DFT results

With PBE+D3, we obtain for a neutral Sn monovacancy (VSn) (site 1 of 3) in S5 Se1 Sn3 [P3m1] (36 atoms per supercell, pure elements as reference) (remark: doubtful: it includes the strain energy of another functional's geometry) an energy of formation of 3.42 eV. With MACE-MPA-0 (machine-learned potential), we obtain for a neutral Se-on-Te antisite in Pd2TeSe3 [Pc] (24-atom cell, from the pure elements) (remark: doubtful: it includes the strain energy of another functional's geometry) an energy of formation of 0.04 eV. With DFT-LDA, we obtain for a neutral Se-on-W antisite in WMoSSe3 [P3m1] (24-atom cell, from the pure elements) (remark: doubtful: it includes the strain energy of another functional's geometry) an energy of formation of 4.94 eV. With MACE-MPA-0 (machine-learned potential), we obtain for a neutral Ta vacancy in TaMoS4 [P-6m2] (24-atom cell, from the pure elements) (remark: doubtful: it includes the strain energy of another functional's geometry) an energy of formation of 5.47 eV. Calculations on a neutral Sr monovacancy (VSr) in cubic Laves phase SrRh2 (24-atom simulation cell, Sr-rich chemical potentials) with GGA-PBEsol (remark: doubtful) yield an energy of formation of 3.09 eV. Calculations on a neutral Zn vacancy (site 4 of 6) in Zn2SSe [P3m1] (48-atom cell, from the pure elements) with GGA-PBE (remark: doubtful: it includes the strain energy of another functional's geometry) yield an energy of formation of 3.26 eV. Calculations on a neutral Cu monovacancy (VCu) in Cu2 Y1 [Imma] (24-atom simulation cell, Y-rich chemical potentials) with r²SCAN (remark: doubtful: it includes the strain energy of another functional's geometry) yield an energy of formation of 0.57 eV. With r²SCAN, we obtain for a neutral Se monovacancy (VSe) in Na2 O4 Se1 [Fddd] (28 atoms per supercell, pure elements as reference) an energy of formation of 10.59 eV. With GGA-PBE, we obtain for a neutral Ge monovacancy (VGe) in phenacite-type Ge3N4 (28-atom simulation cell, N-rich chemical potentials) an energy of formation of 8.67 eV. Calculations on a neutral Ga-on-Cu antisite defect (GaCu) in Ba1 Cu1 Ga1 P2 [I-4m2] (25 atoms per supercell, pure elements as reference) with GGA-PBEsol yield an energy of formation of 0.84 eV. Calculations on neutral F at an interstitial site (F(i)) in Al1 In1 O3 [R3c] (40 atoms per supercell, pure elements as reference) with SevenNet-0 (machine-learned potential) yield an energy of formation of 0.82 eV. With MACE-MPA-0 (machine-learned potential), we obtain for a neutral N vacancy (site 15 of 16) in Si5Ge7N16 [P1] (28-atom cell, from the pure elements) an energy of formation of 2.89 eV. Calculations on a neutral S vacancy (site 2 of 3) in NbWS3Se [P3m1] (24-atom cell, from the pure elements) with DFT-LDA (remark: doubtful: it includes the strain energy of another functional's geometry) yield an energy of formation of 4.18 eV. Calculations on a neutral C monovacancy (VC) in C1 Ge1 Pb1 Si1 [R3m] (28 atoms per supercell, pure elements as reference) with SevenNet-0 (machine-learned potential) yield an energy of formation of -1.91 eV. Calculations on a neutral Mo monovacancy (VMo) in B4 Mo1 [Immm] (40-atom simulation cell, B-rich chemical potentials) with revPBE (remark: doubtful: it includes the strain energy of another functional's geometry) yield an energy of formation of 3.65 eV. Calculations on a neutral Al monovacancy (VAl) in Al1 Ga1 O3 [R32] (40 atoms per supercell, pure elements as reference) with GGA-PBE (remark: doubtful: it includes the strain energy of another functional's geometry) yield an energy of formation of 11.76 eV.